| Compound | Symmetry | Functional | Computed band gap [eV] |
|---|---|---|---|
| La15Mg4In | P4/mmm | r2SCAN meta-GGA | 0.00 |
| Nb3PbS6 | #193 | r2SCAN meta-GGA | 0.00 |
| CaLu2O4 | #62 | GW (G0W0 from r²SCAN) | 6.16 |
| InUCl4 | C2/c | HSE06 hybrid DFT | 2.82 |
| Sr3Fe2HfO9 | P-3m1 | HSE06 hybrid DFT | 0.00 |
| Ca2K2NpO6 | #12 | HSE06 hybrid DFT | 4.33 |
| AsO6Pt2 | #136 | HSE06 hybrid DFT | 0.00 |
| InO8P2V | #12 | HSE06 hybrid DFT | 3.46 |